Crystal & Space group & Theory & Plasma frequency ω$_{p}$ [eV] & Root-mean-square Fermi velocity [×10⁵ m/s] & Interconnect figure of merit ρλ [×10⁻¹⁶ Ω m²] & Minimum unscreened plasma frequency [eV] & Drude plasma energy (maximum over directions) [eV] & ρ$_{0λ}$ along the best axis [×10⁻¹⁶ Ω m²] \\
\hline
SrPd4Sn6 & I-42m & r2SCAN meta-GGA & 3.55 & 5.06 & 21.3 & 3.50 & 3.66 & 19.9 \\
hexagonal Ti-Mn-Ga compound TiMnGa & P6$_{3}$/mmc & r2SCAN meta-GGA & 3.68 & 4.74 & 19.1 & 3.13 & 4.59 & 13.9 \\